First-principles data

orthorhombic Nb$_2$Ni$_3$Rh$_3$ (space group Pmmm); r2SCAN; average Nb Bader charge 1.40 e; average Ni Bader charge -0.26 e; average Rh Bader charge -0.67 e
Ag4GaAl7 (space group P-3m1); r2SCAN; atomic volume 16.4 Å^3/atom
monoclinic Rb$_3$LaSm$_2$S$_6$ (space group C2/m); r2SCAN+rVV10; electron effective mass m* 0.60 m₀
monoclinic CsKSnS$_3$ (space group C2/m); r2SCAN+rVV10; m*$_h$,b 1.0 m₀; hole mass 9° off the ab-plane normal 4.8 m₀; m* of holes at 9° from the a-axis 31 m₀